Computed values

r2SCAN with HSE06 band edges gives the interface between Pd3Pb and GaN(0001) (remark: this method failed its lab check) an electron barrier of 1.19 eV and a hole barrier of 1.96 eV. r2SCAN with HSE06 band edges predicts that AuPb2 on β-Ga2O3(010) (remark: this method failed its lab check) has an electron barrier of 0.73 eV and a hole barrier of 3.45 eV. r2SCAN+rVV10 with HSE06 band edges gives Pd(111) on top of KCl(001) an electron barrier of 3.16 eV. r2SCAN with HSE06 band edges predicts that the interface between Ni3Si and Si(111), with P segregation (remark: this method failed its lab check) has an electron barrier of 0.46 eV and a hole barrier of 0.66 eV. r2SCAN+rVV10 with HSE06 band edges gives a Mo(100) contact to ML MoSe2 (remark: the sheet didn't stay whole; this method failed a lab check: a barrier's change between two contacts, against spectra) an electron barrier of 0.799 eV and a hole barrier of 1.006 eV. r2SCAN+rVV10 with HSE06 band edges gives the P6_3/mmc Ta2GaC(0001)/P-4m2 Ga2AsP(112) [zincblende (110)] interface (remark: this method failed a lab check: a barrier's change between two metals on one substrate) an electron barrier of 0.73 eV and a hole barrier of 1.03 eV. r2SCAN with hybrid band edges gives a-Al0.6Si0.4O1.24N0.31 on 4H-SiC (remark: a learned potential made the glass; this method failed a lab check: barrier for electrons) an electron barrier of 1.497 eV. r2SCAN+rVV10 with HSE06 band edges gives the Fm-3m YSb(100)/R-3c TeO3(12-32) interface (remark: this method failed a lab check: a barrier's change between two metals on one substrate) an electron barrier of -0.16 eV and a hole barrier of 3.30 eV. r2SCAN+rVV10 with HSE06 band edges gives P4132 Ta3Al2C(110) on F-43m ZnSe(110) (remark: this method failed a lab check: a barrier's change between two metals on one substrate) an electron barrier of 0.57 eV and a hole barrier of 1.77 eV. r2SCAN+rVV10 with HSE06 band edges gives the Pnma Co2Si(100)/R-3m YOF(01-12) interface (remark: this method failed a lab check: a barrier's change between two metals on one substrate) an electron barrier of 2.63 eV and a hole barrier of 4.03 eV. r2SCAN+rVV10 with HSE06 band edges predicts that Hf(0001) on top of HfSiO4(100) has an electron barrier of 2.23 eV. r2SCAN with HSE06 band edges predicts that the interface between Co2B and diamond(001) (remark: this method failed its lab check) has an electron barrier of 4.39 eV and a hole barrier of 0.91 eV. r2SCAN+rVV10 with HSE06 band edges gives the Im-3m Cs(100)/F-43m InP(110) interface (remark: this method failed a lab check: a barrier's change between two metals on one substrate) an electron barrier of -0.01 eV and a hole barrier of 1.40 eV. r2SCAN with HSE06 band edges gives ScRu on β-Ga2O3(001) (remark: this method failed its lab check) an electron barrier of -0.07 eV and a hole barrier of 4.26 eV. r2SCAN with hybrid band edges predicts that a-Be0.6Ti0.4O1.4 on 4H-SiC (remark: a learned potential made the glass; this method failed a lab check: barrier for electrons) has an electron barrier of -0.167 eV. r2SCAN+rVV10 with HSE06 band edges predicts that P63/mmc Zr(0001) on Pnma YScO3(110) (remark: this method failed a lab check: a barrier's change between two metals on one substrate) has an electron barrier of 1.90 eV and a hole barrier of 4.40 eV.